DFT results

Formula, Symmetry, Case, measured, Functional, Remark, Result
CaZnF4, Cmmm, -, -, PBEsol, -, formation energy from the elements -3.1 eV atom⁻¹
TiZrO₄, P2₁2₁2, "(010)-oriented surface, film thickness 5.1 Å", -, PBE, -, specific surface energy 0.9 J/m^2
AuLi₂Mg₃, P3̄m1, "neutral Mg vacancy (14-fold site), 36-atom supercell, referenced to the pure elements", -, PET-OMAD-S (machine-learned potential), -, formation energy E_f 0.6 eV
Ge5S2Te3, Cm, "Al substituting for Ge (site 5 of 5), 20% Al", -, PBEsol, doubtful, unit-cell edge length a 7.081 angstrom; lattice constant b 3.964 angstrom; unit-cell edge length c 16.40 angstrom; atomic volume change ΔΩ/Ω0 -2.677 %
ZnMgO₂, R3̄m, "(101̄0)-oriented surface, film thickness 4.4 Å", -, LDA, -, valence band maximum below the vacuum level 4.0 eV
ZnAgTi₂, P4/mmm, -, -, PBEsol, -, unit-cell edge length a 2.795 angstrom; unit-cell edge length c 7.983 angstrom; theoretical density 7.163 g/cm³; ⟨dNN⟩ 2.749 angstrom; closest atom–atom distance 2.734 angstrom
Hf2ZrS2Se4, Cm, -, -, PBE+D3(BJ), doubtful, effective mass of electrons 0.47 m₀
RbCsH₂, P4/mmm, -, -, PBE, -, calculated Eg 2.1 eV
Al₅Cu, Cmmm, -, -, EAM (force field), -, volume 14 Å³/atom
AlGa₂As₂Sb, P1, "neutral Ga vacancy (site 3 of 4), 24 atoms per supercell", -, PBE, -, average outward displacement of the defect's nearest neighbors -0.217 angstrom; maximum atomic displacement in the host lattice 0.565 angstrom
MgSiTe₃, R3m, "freestanding sheet, 1 ML", -, rev-vdW-DF2, doubtful: it includes the strain energy of another functional's geometry, formation energy from the elements -0.1 eV atom⁻¹
SnMg₂SiN₄, I4̄, -, -, LDA, -, unit-cell edge length a 4.670 angstrom; unit-cell edge length c 8.755 angstrom
LaY3Al4O12, Im-3m, -, -, r2SCAN+D3(BJ)-ATM, -, volume 10 Å³/atom
β-Si₃N₄, -, "(0001)-oriented surface, film thickness 7.3 Å", Si3N4 (amorphous): electron affinity = 2.1 eV, PW91, -, conduction band minimum below the vacuum level 4.0 eV
InSc₃N₄, P4/mmm, with -2.4% equibiaxial strain applied parallel to (001), -, PBE, -, unit-cell edge length a 4.462 angstrom; unit-cell edge length c 4.652 angstrom
zinc-blende SiGe, F4̄3m, "(110)-oriented surface, H-passivated thin film, t = 9.9 Å", -, LDA, -, valence band maximum below the vacuum level 4.3 eV